First-principles data

Compound & System & Theory & Result \\
\hline
aqueous-phase [NiCl(OH)(H$_{2}$O)$_{4}$] & octahedral, spin multiplicity 3 & B3LYP-D4/C-PCM with no outer waters & interatomic distance between bonded nickel and chlorine atoms 2.419 angstrom; Ni–O(hydroxo) bond length 1.981 angstrom; d(Ni–OH2) 2.142 angstrom \\
monocation [NiCl(H$_{2}$O)$_{5}$]⁺ in water solution & octahedral, spin multiplicity 3 & B3LYP-D4/C-PCM with no outer waters & interatomic distance between bonded nickel and chlorine atoms 2.362 angstrom; distance from Ni to the nearest coordinated water oxygen 2.101 angstrom; max. nickel–water bond length r(Ni–O$_{w}$) 2.109 angstrom \\